Simulation summary

InGaZnO4 (amorphous, quench rate = 3 K/ps), In atom (neighbours O at 2.14, 2.14, 2.17, 2.20 and 2.23 Å; nearest metal Zn at 3.13 Å; 2.63 Å from the defect) at interstitial H (charge +1; as a hydroxyl; nearest metals Ga at 2.3 Å, Ga at 2.4 Å, In at 2.6 Å, Ga at 3.0 Å and Ga at 3.0 Å) by r2SCAN meta-GGA (remark: not checked against measurements; a learned potential made the glass; without the cell's charged background, about 0.2 eV higher per unit of positive charge; with the core hole its sign may differ) => initial-state In 1s core-level binding energy shift relative to the In average in the defect-free film 0.64 eV, initial-state chemical shift of the In 1s XPS binding energy from the same atom's defect-free value 0.39 eV